Within RPBE ΔSCF on r2SCAN+rVV10 geometries, a surface Pt atom (bonded to 9 Pt, and to C and Ni of the adsorbate; 0.1 Å above the adsorbate-free surface's top heavy atom) beside the adsorbed product of the step Ni(CO)4 → Ni(CO)3* + CO* on bare Pt(111) surface (surface coverage 0.94 nm⁻²) (remark: its lab check passed, but had no case like this; the program warned about the relaxation's electronic state; the product may have lower forms) is found to have a Pt 4f7/2 binding energy (referenced to the Fermi level, calibrated to one measured line) of 71.19 eV and a Pt 4f7/2 binding energy shift relative to the substrate peak of 0.13 eV.